PBEsol run on monoclinic NaYAs2O7 [C2, monoclinic], under uniaxial strain of -2% in the [100] direction finished: energy relative to the unstrained cell = 1.506 meV/atom, uniaxial stress, positive in tension = -1.679 GPa
r2SCAN run on NaLiTa2S4 [P-3m1], -1% biaxial strain in the (0001) plane finished: energy relative to the unstrained cell = 2.517 meV/atom, mean in-plane stress, positive in tension = -2.456 GPa
r2SCAN run on trigonal MgZn5S3Se3 [P3m1, trigonal], under biaxial strain of +2.4% in the (0001) plane, other dimensions fixed finished: energy relative to the unstrained cell = 11.84 meV/atom, mean in-plane stress, positive in tension = 3.457 GPa
optB88-vdW run on monoclinic MgSiO3 [C2/m, monoclinic], under biaxial strain of +0.8% in the (001) plane finished: energy relative to the unstrained cell = 1.190 meV/atom, mean in-plane stress, positive in tension = 2.312 GPa
PET-MAD-S 1.6 (machine-learned potential) run on rhombohedral ZnAlAsS [R3m, rhombohedral], under biaxial strain of +3% in the (10-10) plane, other dimensions fixed finished: energy relative to the unstrained cell = 18.66 meV/atom, mean in-plane stress, positive in tension = 4.413 GPa
BEEF-vdW run on trigonal AlInWO6 [P312, trigonal], under biaxial strain of +2% in the (10-10) plane finished: energy relative to the unstrained cell = 9.563 meV/atom, mean in-plane stress, positive in tension = 7.143 GPa
PET-OMAD-S (machine-learned potential) run on trigonal CdZn2S3 [P3m1, trigonal], under biaxial strain of +2.4% in the (11-20) plane finished: energy relative to the unstrained cell = 9.295 meV/atom, mean in-plane stress, positive in tension = 2.912 GPa
r2SCAN run on tetragonal Bi2O2Se [I4/mmm, tetragonal], under biaxial strain of +1% in the (100) plane finished: energy relative to the unstrained cell = 1.694 meV/atom, mean in-plane stress, positive in tension = 1.446 GPa
PET-OMAD-S (machine-learned potential) run on NbPtGa [F-43m], +2% uniaxial strain along [001], other dimensions held finished: energy relative to the unstrained cell = 5.126 meV/atom, uniaxial stress, positive in tension = 4.497 GPa
PBEsol run on tetragonal SiTe2 [I-42d, tetragonal], under uniaxial strain of +1.6% in the [001] direction finished: energy relative to the unstrained cell = 0.163 meV/atom, uniaxial stress, positive in tension = 0.091 GPa
SCAN+rVV10 run on FrLuSe2 [R-3m], -0.8% biaxial strain in the (10-10) plane finished: energy relative to the unstrained cell = 1.264 meV/atom, mean in-plane stress, positive in tension = -0.701 GPa
bond-order (force field) run on zinc-blende CdSe, under biaxial strain of +1% in the (110) plane finished: energy relative to the unstrained cell = 1.531 meV/atom, mean in-plane stress, positive in tension = 0.859 GPa
PBEsol run on monoclinic CdSbP [C2, monoclinic], under uniaxial strain of +1% in the [100] direction finished: energy relative to the unstrained cell = 0.416 meV/atom, uniaxial stress, positive in tension = 0.516 GPa
vdW-DF3-opt1 run on L12 Pt3In [Pm-3m], +3.6% uniaxial strain along [001] (remark: doubtful) finished: energy relative to the unstrained cell = 9.975 meV/atom
PBEsol run on 8H-SiC, under uniaxial strain of +1.5% in the [1-100] direction finished: energy relative to the unstrained cell = 3.304 meV/atom, uniaxial stress, positive in tension = 6.809 GPa
SevenNet-l3i5+D3(BJ) (machine-learned potential) run on chalcopyrite MgSiAs2, under biaxial strain of +3% in the (001) plane finished: energy relative to the unstrained cell = 6.856 meV/atom, mean in-plane stress, positive in tension = 1.592 GPa
LDA run on cubic ordered Mg0.25Zn0.75Te [P-43m, cubic], under biaxial strain of +3% in the (110) plane, other dimensions fixed finished: energy relative to the unstrained cell = 17.02 meV/atom, mean in-plane stress, positive in tension = 2.912 GPa
PBEsol run on orthorhombic BaSi2, under biaxial strain of +0.8% in the (010) plane finished: energy relative to the unstrained cell = 0.692 meV/atom, mean in-plane stress, positive in tension = 0.491 GPa
r2SCAN run on hexagonal Mg3BN3, under biaxial strain of +0.8% in the (10-10) plane finished: energy relative to the unstrained cell = 0.961 meV/atom, mean in-plane stress, positive in tension = 1.546 GPa
PET-OMat-S (machine-learned potential) run on tetragonal BaRuAs [P4/nmm, tetragonal], under biaxial strain of -1% in the (001) plane finished: energy relative to the unstrained cell = 1.979 meV/atom, mean in-plane stress, positive in tension = -1.054 GPa
MACE-MPA-0 (machine-learned potential) run on Ir2RhAl3 [Cmmm], +2% biaxial strain in the (001) plane finished: energy relative to the unstrained cell = 11.42 meV/atom, mean in-plane stress, positive in tension = 6.666 GPa
LDA run on tetragonal MgZn4SSe4 [I-4m2, tetragonal], under uniaxial strain of -1% in the [001] direction finished: energy relative to the unstrained cell = 0.322 meV/atom, uniaxial stress, positive in tension = -0.457 GPa
PET-OMAD-S (machine-learned potential) run on monoclinic BaAs3 [C2/m, monoclinic], under biaxial strain of +0.8% in the (001) plane finished: energy relative to the unstrained cell = 0.734 meV/atom, mean in-plane stress, positive in tension = 0.552 GPa
GFN1-xTB (tight binding) run on tetragonal InGa2P3 [I-4m2, tetragonal], under biaxial strain of -2.4% in the (001) plane finished: energy relative to the unstrained cell = 8.876 meV/atom, mean in-plane stress, positive in tension = -2.590 GPa
PET-MAD-S 1.6 (machine-learned potential) run on tetragonal InAl2N3 [I-4m2, tetragonal], under uniaxial strain of +3% in the [110] direction finished: energy relative to the unstrained cell = 5.759 meV/atom, uniaxial stress, positive in tension = 5.329 GPa
TM run on monoclinic RbNaMgO2 [C2/c, monoclinic], under biaxial strain of -1.5% in the (001) plane (remark: doubtful: the cell isn't fully relaxed) finished: energy relative to the unstrained cell = 3.221 meV/atom, mean in-plane stress, positive in tension = -1.576 GPa
r2SCAN run on Ge3SeTe2 [P3m1], +2.4% biaxial strain in the (0001) plane, other dimensions held finished: energy relative to the unstrained cell = 10.64 meV/atom, mean in-plane stress, positive in tension = 2.539 GPa
r2SCAN run on monoclinic Mg2CdZnTe4 [Cm, monoclinic], under uniaxial strain of -0.75% in the [010] direction finished: energy relative to the unstrained cell = 0.249 meV/atom, uniaxial stress, positive in tension = -0.328 GPa
PET-OMat-S (machine-learned potential) run on orthorhombic SrCuO2 [Cmcm, orthorhombic], strained +1.2% in shear between [010] and [001] finished: energy relative to the unstrained cell = 0.454 meV/atom, shear stress = 0.819 GPa
GFN1-xTB (tight binding) run on 3R-WS2 [R3m, rhombohedral], strained +1.5% in shear between [1-100] and [11-20] finished: energy relative to the unstrained cell = 1.000 meV/atom, shear stress = 1.258 GPa
r2SCAN run on trigonal B6P2AsSb3 [P3m1, trigonal], under biaxial strain of -0.8% in the (10-10) plane finished: energy relative to the unstrained cell = 2.060 meV/atom, mean in-plane stress, positive in tension = -2.755 GPa
MACE-MPA-0 (machine-learned potential) run on CuAu-ordered In0.5Ga0.5P [P-4m2, tetragonal], under uniaxial strain of -1% in the [001] direction finished: energy relative to the unstrained cell = 0.514 meV/atom, uniaxial stress, positive in tension = -0.694 GPa